compound & symmetry & case & theory & remark & electron affinity [eV] & lab value \\
\hline
marcasite-type osmium diphosphide & - & (010) slab, film thickness 14.7 Å & DFT (LDA) & - & 5.11 & - \\
rhombohedral In$_{2}$TeSe & R3m, no. 160 & free-standing 2D crystal, 1-layer & r2SCAN+D3(BJ) & doubtful & 4.03 & - \\
InN & F-43m & (110) surface, 5.3 Å film & PBE+D3(BJ) & - & 4.50 & InN (P63mc): electron affinity = 5.8 eV (approximate value) \\
tetragonal NbNO & I4$_{1}$md, no. 109 & (110) slab, film thickness 8.4 Å & DFT-PBE & - & 4.54 & - \\
trigonal Ga$_{2}$AlAs$_{3}$ & P3m1, no. 156 & (11-20) slab, film thickness 4.0 Å & DFT-PBEsol & - & 3.75 & - \\
Ga2TeSe & R3m & sheet, 2 layers & r2SCAN+D3(BJ)-ATM & doubtful & 3.65 & - \\
trigonal Cd$_{3}$SeTe$_{2}$ & P3m1, no. 156 & (11-20) slab, film thickness 6.7 Å & PW91 & - & 3.78 & - \\
trigonal Ga$_{3}$ScAl$_{2}$N$_{6}$ & P31m, no. 157 & (10-10) slab, film thickness 9.8 Å & DFT-PBE & - & 3.75 & - \\
monoclinic Ga$_{3}$Al$_{2}$As$_{5}$ & Cm, no. 8 & (010) slab, film thickness 8.1 Å & DFT-PBEsol & - & 4.17 & - \\
β-silicon nitride & - & (0001) slab, film thickness 7.3 Å & WC & - & 4.03 & Si3N4 (amorphous): electron affinity = 2 eV \\
GeSi2N4 & P21/m & (010) surface, 7.4 Å film & DFT-PBEsol & - & 4.80 & - \\
gallium oxide & - & (100)-oriented slab, ca. 12 Å thick, outermost gallium exchanged for aluminum & RPBE & - & 4.12 & - \\
HgTe & F-43m & (110) surface, 9.2 Å film & HSEsol & - & 4.14 & HgTe (F-43m): electron affinity = 5.5 eV \\
rhombohedral MgCd$_{3}$ZnTe$_{5}$ & R3m, no. 160 & (11-20) slab, film thickness 4.5 Å & LAK & - & 3.07 & - \\
SiO2 & - & (0001) film, about 7 Å thick, with Se for the outermost O & rSCAN & - & 4.00 & - \\
ZrTiSeS$_{5}$ & - & free-standing 2D crystal & DFT (LDA) & doubtful & 5.41 & - \\
PtSeTe & P3m1 & (11-20) surface, 3.9 Å film & DFT-PBE & - & 4.06 & - \\
HfO2 & - & (100) film, about 12 Å thick, with Se for the outermost O & DFT (LDA) & - & 5.24 & - \\
hexagonal ZrSSe & P6$_{3}$mc, no. 186 & free-standing 2D crystal, 1-layer & RPBE & - & 5.58 & - \\
hexagonal Ca$_{2}$Y$_{2}$CAs$_{2}$ & P-6m2, no. 187 & (11-20) slab, film thickness 4.2 Å & DFT-PBEsol & - & 2.82 & - \\
ZnSiP2 & P3m1 & (11-20) surface, 3.7 Å film & PBE+D3(BJ) & - & 4.24 & - \\
Ge$_{2}$SSe & - & free-standing 2D crystal & DFT (r2SCAN) & - & 3.24 & - \\
ThCr2Si2-type BaZn$_{2}$P$_{2}$ & - & (101) slab, film thickness 11.4 Å & optB88-vdW & - & 4.36 & - \\
monoclinic WMoO$_{6}$ & Pm, no. 6 & free-standing 2D crystal, 1-layer & rVV10 & doubtful & 7.01 & - \\